Within HSE06-D3(BJ)//r2SCAN+rVV10, the etch step (*Si)2(*SiCl)SiCl + HCl(g) → (*Si)(*SiCl)SiCl2 + *SiH (HCl breaking the Si-Si back bond; biaxially strained by +2%) on Si(100)-2×1 with the dangling bond of every dimer atom saturated by one Cl (1.23 nm² surface cell) (remark: its k-points omit Γ, so the gap may be too wide) is found to have a computed band gap of the thin slab before the reaction step, including surface states of 1.91 eV, a pre-reaction highest occupied energy level of the slab with respect to vacuum of -6.70 eV, a slab conduction band minimum (CBM) including surface states, relative to vacuum, before reaction of -4.79 eV, a computed E_g of the thin slab at the TS, surface states included of 1.91 eV and a computed energy gap E_g of the thin slab with its surface states after reaction, before product desorption of 2.02 eV.

Within HSE06-D3(BJ)//r2SCAN+rVV10, the etch step (*O)3Si(NH2) + HF(g) + H2O(g) → (*O)2SiF(NH2) + *OH + H2O(g) (HF breaking the Si-O back bond, with H2O as the proton's relay) on OH-terminated SiO2(101) (α-cristobalite, single silanols, 4.9 OH nm⁻²) (1.63 nm² surface cell) is found to have a computed band gap of the thin slab before the reaction step, including surface states of 6.97 eV, a pre-reaction highest occupied energy level of the slab with respect to vacuum of -8.25 eV, a slab conduction band minimum (CBM) including surface states, relative to vacuum, before reaction of -1.28 eV, a computed thin-slab band gap including surface states after the reaction step and removal of any gaseous product of 7.21 eV, a top of the slab's occupied states relative to vacuum at the end of the step, with any evolved gas removed of -8.44 eV and a bottom of the slab's unoccupied states relative to vacuum at the end of the step, with any evolved gas removed of -1.24 eV.

The etch step (*N)2SiF2 + HF(g) → (*N)SiF3 + *NH (HF breaking the Si-N back bond; once the site has reacted with 1 HF; the site also has a dative bond to *NH) on amorphous Si3N4 with 4.3 NH2 and 4.3 NH per nm² (at the Si that starts bonded to F at 1.64, F at 1.68, N at 1.86, N at 1.96 and N at 1.97 Å, whose 1.86 Å bond breaks, 1.16 nm² cell) was studied in HSE06-D3(BJ)//r2SCAN+rVV10 (remark: one patch of a glass that a learned potential made; one site of one small amorphous model; the surface is metastable, as it has a lower form), where its computed band gap of the thin slab before the reaction step, including surface states equals 4.63 eV, its pre-reaction highest occupied energy level of the slab with respect to vacuum equals -5.87 eV and its slab conduction band minimum (CBM) including surface states, relative to vacuum, before reaction equals -1.24 eV.

Within HSE06-D3(BJ)//r2SCAN+rVV10, the etch step (*Ge)2(*GeH)Si(OH) + HF(g) + HF(g) → (*Ge)2(*GeH)SiF + HF(g) + H2O(g) (HF replacing OH, with a second HF as the proton's relay) on Si0.5Ge0.5(100) with each Si–Ge dimer capped by OH at Si and H at Ge, alternating sides along the row (Si center, neighbors before reaction O (1.66 Å), Ge (2.39 Å), Ge (2.39 Å) and Ge (2.46 Å), scission of the 1.66 Å bond, 1.22 nm² cell) (remark: its k-points omit Γ, so the gap may be too wide; one random arrangement of the alloy) is found to have a computed band gap of the thin slab before the reaction step, including surface states of 1.89 eV, a pre-reaction highest occupied energy level of the slab with respect to vacuum of -4.99 eV, a slab conduction band minimum (CBM) including surface states, relative to vacuum, before reaction of -3.10 eV, a computed E_g of the thin slab at the TS, surface states included of 1.91 eV, a computed thin-slab band gap including surface states after the reaction step and removal of any gaseous product of 1.90 eV and a top of the slab's occupied states relative to vacuum at the end of the step, with any evolved gas removed of -5.21 eV.